Simulation summary

Al5As2Sb3 [R-3m], -1% biaxial strain in the (11-20) plane by PET-OMAD-S (machine-learned potential) => lowest optical phonon at the zone centre (negative if imaginary) 50.68 cm⁻¹
Fr2Na3I3Cl2 [Cm] by hybrid DFT (HSE06) => calculated band gap 4.41 eV
rhombohedral ZnAl [R-3m] by DFT (r2SCAN) => volume 15.2 Å³/atom
CaGe4O9 [C2], +1% biaxial strain in the (010) plane, other dimensions held by DFT (r2SCAN) => energy relative to the unstrained cell 2.371 meV/atom, mean in-plane stress, positive in tension 3.069 GPa